DFT results

According to HSE06, a N-for-O substitution adjacent to a N-for-O substitution in HfO<sub>2</sub> (space group No. 29) (charge +3, spin 1/2, on the O site with 3 Hf at a mean 2.10 Å and the O site with 4 Hf at a mean 2.18 Å, about C1 symmetry, nucleus: Hf with 6 O at 1.96 to 2.35 Å and 2 N at 2.21 to 2.70 Å, 2.7 Å from the atom with the most spin) (remark: the electron may be partly the host's own; the isotropic part lacks core polarization) has an isotropic ¹⁷⁷Hf hyperfine coupling a of 67.8 MHz and an axial ¹⁷⁷Hf hyperfine coupling b (A∥ = a + 2b) of 6.88 MHz.